Calculated properties

Task: estimate the r2SCAN meta-GGA result for La2Rh3CuGe4 (P-4m2).
Answer: electrons per atom (filled shells, La 5d) 2.1, band centre from the Fermi level (filled shells, La 5d) -2.62 eV, electrons per atom (filled shells, La 4f) 0.2, band centre from the Fermi level (filled shells, La 4f) -1.83 eV, electrons per atom (filled shells, Rh 4d) 8.4 and band centre from the Fermi level (filled shells, Rh 4d) -2.63 eV

Q: What does r2SCAN meta-GGA give for Co₄FeGe (C2/m)?
A: The electrons per atom (filled shells, Fe 3d) is 6.7, the band centre from the Fermi level (filled shells, Fe 3d) is -3.39 eV, the electrons per atom (filled shells, Co 3d) is 7.8, the band centre from the Fermi level (filled shells, Co 3d) is -2.86 eV, the electrons per atom (filled shells, Ge 4s) is 1.5 and the band centre from the Fermi level (filled shells, Ge 4s) is -10.04 eV.

Task: estimate the r2SCAN meta-GGA result for Ti6Rh5Ga (Immm).
Answer: electrons per atom (filled shells, Ti 3d) 2.8, band centre from the Fermi level (filled shells, Ti 3d) -2.23 eV, electrons per atom (filled shells, Rh 4d) 8.3, band centre from the Fermi level (filled shells, Rh 4d) -3.32 eV, electrons per atom (filled shells, Ga 4s) 1.2 and band centre from the Fermi level (filled shells, Ga 4s) -7.36 eV

Task: estimate the r2SCAN+rVV10 result for GdTl₃S₃ (P2₁/m).
Answer: electrons per atom (filled shells, S 3p) 4.6 and band centre from the valence band top (filled shells, S 3p) -1.99 eV

Q: What does r2SCAN meta-GGA give for GaPdZr₄ (I422)?
A: The electrons per atom (filled shells, Zr 4d) is 3.0, the band centre from the Fermi level (filled shells, Zr 4d) is -1.38 eV, the electrons per atom (filled shells, Pd 4d) is 9.1, the band centre from the Fermi level (filled shells, Pd 4d) is -4.12 eV, the electrons per atom (filled shells, Ga 4s) is 1.2 and the band centre from the Fermi level (filled shells, Ga 4s) is -6.76 eV.

Task: estimate the r2SCAN meta-GGA result for Pt₇Ni₂Co₂ (P-1).
Answer: electrons per atom (filled shells, Co 3d) 7.6, band centre from the Fermi level (filled shells, Co 3d) -2.72 eV, electrons per atom (filled shells, Ni 3d) 8.7, band centre from the Fermi level (filled shells, Ni 3d) -2.20 eV, electrons per atom (filled shells, Pt 5d) 9.0 and band centre from the Fermi level (filled shells, Pt 5d) -3.61 eV

Task: estimate the r2SCAN meta-GGA result for La3Pd2Zn4 (C2/m).
Answer: electrons per atom (filled shells, Zn 3d) 9.9 and band centre from the Fermi level (filled shells, Zn 3d) -7.42 eV

Task: estimate the r2SCAN meta-GGA result for GaNiPr (Pnma).
Answer: electrons per atom (filled shells, Ga 4p) 2.2 and band centre from the Fermi level (filled shells, Ga 4p) -2.25 eV

Q: What does r2SCAN+rVV10 give for WNb₂S₆ (C2/m)?
A: The electrons per atom (filled shells, W 5d) is 4.9, the band centre from the Fermi level (filled shells, W 5d) is -3.37 eV, the electrons per atom (filled shells, Nb 4d) is 3.9, the electrons per atom (filled shells, S 3p) is 4.4 and the band centre from the Fermi level (filled shells, S 3p) is -3.49 eV.

Q: What does r2SCAN+rVV10 give for C₁₆H₁₅NO₅ (P2₁)?
A: The electrons per atom (filled shells, N 2p) is 3.1 and the band centre from the valence band top (filled shells, N 2p) is -5.63 eV.

Q: What does r2SCAN+rVV10 give for Ba2ZnSbP (P21/m)?
A: The electrons per atom (filled shells, Ba 5p) is 6.0, the band centre from the valence band top (filled shells, Ba 5p) is -13.41 eV, the electrons per atom (filled shells, Zn 3d) is 10, the band centre from the valence band top (filled shells, Zn 3d) is -7.24 eV, the electrons per atom (filled shells, Sb 5s) is 1.8 and the band centre from the valence band top (filled shells, Sb 5s) is -8.79 eV.

Q: What does r2SCAN meta-GGA give for In₄Au₂Sc₅ (Pbam)?
A: The electrons per atom (filled shells, Sc 3d) is 1.9, the band centre from the Fermi level (filled shells, Sc 3d) is -1.95 eV, the electrons per atom (filled shells, Au 5d) is 9.5, the band centre from the Fermi level (filled shells, Au 5d) is -5.59 eV, the electrons per atom (filled shells, In 5s) is 1.2 and the band centre from the Fermi level (filled shells, In 5s) is -6.02 eV.